Computed values

[PW6B95-D3(BJ)//ωB97X-D3(BJ)] abstraction CrO2Cl2(g) + SiCl3(g) → CrO2Cl(g) + SiCl4(g) (remark: the same calculation in ωB97M-V missed its lab check on transition metals' reaction enthalpies): reaction enthalpy ΔHr (298 K) = -176.5 kJ mol⁻¹
[HSE06 (partly with r2SCAN force constants) + T-matrix and Boltzmann transport] monoclinic Ga2O3, C dopant on an O site, threefold O site adjacent to two tetrahedral Ga, charge -1, 1 unpaired electron(s), free carriers not included as scatterers, 1e20 /cm³, mean over directions (remark: the same calculation in r2SCAN missed its lab check on dopants that give free carriers; the defect's scattering is probably a little low; leaves out scattering by the defect's spin or reorientation): LTC at 300 K with the defect modelled solely by changes in interatomic force constants = 15.3 W/(m·K)
[binary-encounter-Bethe (BEB) theory on Hartree-Fock orbitals with an ωB97M-V threshold] gaseous Si(OMe)3(acac), name: (acetylacetonato)trimethoxysilane (remark: not checked against measurements): electron energy at the ionization cross section maximum = 85 eV
[DD-r2SCAN] alpha-Al2O3 [#167], Y-Ge pair (Y_Al–Ge_Al), energetically preferred configuration in each charge state (remark: not checked against measurements): Ω_rel for q = -1 with EF at the valence-band maximum = 24.0 Å3, relaxation volume ΔV_rel of the -1 charge state, Fermi energy at the conduction band edge = 16.0 Å3, slope of defect formation energy vs. (001) biaxial tensile strain, charge state -1, Fermi level at VBM = -980 meV/%, strain derivative of the defect formation energy for uniaxial stress along [100] (tensile strain positive), charge state -1, EF at the VBM, minimum over defect orientations = -355 meV/%, max. dE_f/dε over orientations (uniaxial stress ∥ [100], tensile ε > 0, q = -1, EF = E_VBM) = -336 meV/%
[DD-r2SCAN] zinc-blende ZnSe [F-43m], vacancy of Se next to a vacancy of Zn, in its lowest form at each charge (remark: not checked against measurements): (0/2−) level relative to the valence band maximum = 2.22 eV, pressure coefficient of the energy separation from the VBM up to the (0/-2) level = -129 meV/GPa, pressure coefficient of EC − ε(0/-2) = 199 meV/GPa
[r2SCAN molecular dynamics] Cl-terminated Si(100)-(2×1) with 6.8 Cl per nm² replaced by F, one impact of a neutral 25 eV Ar atom, incident along the surface normal, on a trajectory passing 1.31 Å from the Si atom 2.5 Å below the top and 0.63 Å from the Si atom 3.8 Å below the top, substrate at 0 K, depth measured down from the topmost host atom, negative above it (remark: one trajectory, not a mean): kinetic energy (KE) of the bombarding particle after 541.1 fs = 0.09 eV
[RPBE//rev-vdW-DF2] the reaction Si2H6* + F* → SiH3SiH2* + HF* on Ru/Si-terminated CsCl-type RuSi(110) precovered with 12.3 F per nm², 0.97 nm² cell (remark: the surface itself rearranges; the layer rearranges into a lower form than its reference; a pose with a barely broken bond is lower; an adsorbate has partly split; an adsorbed state may be short-lived; the layer has a lower arrangement that the search missed; may include a further rebuilding of the surface; only an estimate, as no saddle converged): reverse barrier height, Eb,rev, from products at infinite separation on the surface = 0.98 eV
[PBEsol on HSE06 geometries] rutile GeO2, vacancy-As pair (V_O–As_Ge), charge 0, spin 1/2, about Cs symmetry, nucleus: As with 5 O at 1.90 to 2.00 Å, part of the defect, 2.79 Å from the atom with the most spin (remark: this charge is never the stable one): CQ(⁷⁵As) = -89.7 MHz, Voronoi spin population of the atom = 0.088 electrons
[harmonic transition-state theory on rev-vdW-DF2] the reaction Al(CH3)3* → Al(CH3)2* + CH3* on Al-terminated Al3Ta(110) precovered with 17.9 Ta per nm², 1.4 nm² cell (remark: this method missed its lab check on clean surfaces' barriers; no saddle, as the path falls straight to the products): base-10 logarithm of the per-site reverse rate constant in s⁻¹ at 300 °C and unit coverages = 3.6, log10 of the reactive uptake coefficient per gas-surface collision at T = 300 °C = 0.0
[r²SCAN] cubic SrTiO3 (Pm-3m) containing 2.1×10²¹ cm⁻³ substitutional Cl on O sites (4.17% site fraction), neutral dopants in a periodic supercell, undoped r2SCAN lattice parameters, without SOC (remark: not checked against measurements; forms that distort the whole host were lower; the Fermi level is uncertain): height of the Fermi level above the conduction band bottom = 0.199 eV
[HSE06] monoclinic HfO2, Nb-Ca pair (Nb_Hf–Ca_Hf), charge -2, spin 1/2, about C1 symmetry, nucleus: Hf with 7 O at 2.04 to 2.24 Å, 3.59 Å from the atom with the most spin (remark: hardly checked against measurements for such a metal; the isotropic part lacks core polarization): Hf-177 isotropic HFCC = 5.22 MHz, ¹⁷⁷Hf dipolar HFC A_dip (A∥ = A_iso + 2A_dip) = 0.25 MHz
[r2SCAN+rVV10//rev-vdW-DF2] cyclo[C(CH2)CHCHCHCH]* → cyclo[C(CH2)CCHCHCH]* + H* step on D0₂₃-ZrAl3(110) (Al termination) (remark: the same calculation in rev-vdW-DF2 missed its lab check): barrier height from the adsorbed reactant to the transition state = 1.28 eV, TS energy vs. gas-phase reactant = -0.82 eV